PBEsol on r2SCAN+rVV10 geometries run on freestanding HfO2 membrane with (001) faces and 6 cation layers, derived from the monoclinic P21/c polymorph, p(2×1), clean surfaces, 1 Ce on Hf sites per 53 Å², dopants in the top cation layer (remark: the same calculation in r2SCAN+rVV10 missed its lab check) finished: segregation energy per Ce atom from the film center, negative if favored = -1.245 eV per Ce
PBEsol on r2SCAN+rVV10 geometries run on freestanding Hf0.5Zr0.5O2 membrane with (001) faces and 6 cation layers, derived from the monoclinic P21/c polymorph, Hf and Zr in alternate planes, 2×1 cell, bare, doped with 1 Ce for Hf per 53 Å² cell, dopants in the outermost cation layer at the face with the lower vacuum level before doping (remark: the same calculation in r2SCAN+rVV10 missed its lab check) finished: segregation energy per Ce atom from the film center, negative if favored = -0.966 eV per Ce